According to rev-vdW-DF2, NH$_{2}$NH on Br-precovered Mo(321) (6.3 Br/nm²) (1.11 nm² cell) (remark: this method missed its lab check on clean surfaces) has an E$_{f}$ (vs. NH$_{3}$(g), H$_{2}$(g)) of 0.16 eV and a shift in adsorption energy vs. the clean surface (positive if weaker) of 0.51 eV.

At the RPBE//rev-vdW-DF2 level, atomic H on Rh(111) pre-covered by 1,1,1,5,5,5-hexafluoropentane-2,4-dionate at 1.3 per nm² (1.57 nm² cell, hfac: hexafluoroacetylacetonate) (remark: the same calculation in rev-vdW-DF2 missed its lab check on clean surfaces) shows an E$_{form}$ (ref. H$_{2}$(g)) of -0.36 eV.

According to r²SCAN+rVV10//rev-vdW-DF2, adsorbed H atom on δ-phase Ni$_{2}$Si(100) (setting b < a < c) with Ni termination and a precoverage of 5.7 Cl per nm² (1.05 nm² cell) (remark: the same calculation in rev-vdW-DF2 missed its lab check on clean surfaces) has an E$_{form}$ (ref. H$_{2}$(g)) of -0.39 eV and a shift in adsorption energy vs. the clean surface (positive if weaker) of -0.05 eV.

According to rev-vdW-DF2, SiHI2 adsorbed on Si-terminated Mo3Si(110) precovered with 5.9 I per nm² (1.35 nm² cell) (remark: this method missed its lab check on clean surfaces; the layer rearranges into a higher form than its reference, and a lower one may exist) has a ΔE$_{f}$ (vs. HI(g), SiH$_{4}$(g), H$_{2}$(g)) of -1.11 eV.